Computed values

[r2SCAN+rVV10] MnC6O2N6H8 (space group C2/m): volume = 10.9 Å³/atom
[r2SCAN] BaNiCuGe (space group R3m): volume = 21.4 Å³/atom
[r2SCAN+rVV10] C13H17NO4 (space group P-1): volume = 8.7 Å³/atom
[r2SCAN] YTi4Ru5 (space group P4/mmm): volume = 15.4 Å³/atom
[r2SCAN+rVV10] MgO6H12I8 (space group P-1): volume = 19.1 Å³/atom
[r2SCAN] LiPb2RhO6 (space group P21/c): volume = 11.7 Å³/atom
[r2SCAN] Cs2NpO2F4 (space group C2/m): volume = 20.3 Å³/atom
[r2SCAN] W7Mo5 (space group Cmmm): volume = 15.8 Å³/atom